First-principles data

With PBE hop and exchange barriers with kinetic Monte Carlo, we obtain for Pd grown on Rh(100) at 410 K with a deposition rate of 0.5 ML/s a proportion of atoms entering the seed by place exchange of 0.0 %.
With our DFT code (PBEsol), we obtain for Si: silicon with 2 Al and 1 As added, and 1 Si removed, in charge state +2, structure 035300 an energy difference ΔE with respect to the starting configuration of 0.10 eV.
With PBE, we obtain for the (3 1 0) face of Rb4LiSiO4 (I-4, #82) a WF of 1.53 eV.
With r²SCAN+rVV10, we obtain for the (001) surface of InPS4 (C2/m) a valence band maximum below the vacuum level of 6.41 eV.
With r²SCAN, we obtain for Cs2NaCaF5 (Pmmm, #47) a magnetic moment per atom of 0.00 μB per atom.
With r²SCAN, we obtain for scheelite-type calcium molybdate a stabilization energy due to electron self-trapping of 0.70 eV, an energy of the self-trapped electron level below the conduction band edge of 1.69 eV and a Mo-site electron polaron level below the conduction band edge of 1.69 eV.
With r²SCAN+rVV10, we obtain for HfWAs4 (Cm) a V/N of 18.1 Å3/atom.
With VASP (PBEsol with hybrid band edges), we obtain for GaAs–GaP alloy (10% GaP) doped with Zn to 10^18.3 cm⁻³ and grown at 800 °C at anion share 0.9 a log10 p (cm^-3) of 18.19, a log10 of the solid solubility limit in atoms/cm³ of 20.04 and a chemical potential excess over saturation of -0.705 eV.
Calculations on the (11-21) face of ZrCoSn (P-62m, #189) with learned potential, on a structure that it relaxed and DFT didn't yield a MLIP adsorption energy of C (MLIP-relaxed structure, no DFT relaxation) of 1.69 eV, a CH3 adsorption energy from a machine learning potential (structure relaxed with that potential, not DFT) of -0.29 eV and a machine-learning force field (MLFF) ΔE_ads(C) − ΔE_ads(CH3) after MLFF relaxation with no DFT refinement of 1.99 eV.
With r²SCAN, we obtain for Li4Ni5O7 (P-3m1) a ΔEf of -1.46 eV/atom.
Calculations on lanthanum tantalate (I41/a, #88) with r²SCAN yield a ΔEf of -3.51 eV/atom.
With PBE+U, we obtain for Ag(100)|NiO|NiO|NiO at +2% strain an electronic work function φ of 3.62 eV, an ordering energy E_order of 65.7 meV, a thickness-integrated film stress of 3.20 N/m and a W_sep of 0.511 J m⁻².
With r²SCAN, we obtain for the (1 1 0) face of AcRu4B4 (P42/n, #86) (alt. termination) a surface energy γ of 2.11 J m⁻².
Calculations on ThSc2ZrSb2 (P2221, #17) with r²SCAN+rVV10 yield a ρ of 7.18 g cm⁻³, an E_coh per atom of 5.17 eV/atom and a N(EF) of 0.459 per eV per atom.
Calculations on the (0 0 1) face of BaRu2Sb2 (I4/mmm, #139) with r²SCAN+rVV10 yield a WF of 1.68 eV.
With PET-MAD (on structures that it relaxed, not DFT), we obtain for the (20-21) face of ZrRu6P4 (P-6m2, #187) an energy barrier for dissociating gaseous N2 on the surface from a machine learning force field (MLFF), with structures optimised by the same model of 0.30 eV and an energy barrier for N2(ads) dissociation from a machine learning force field (MLFF), with structures optimised by the same model of 1.33 eV.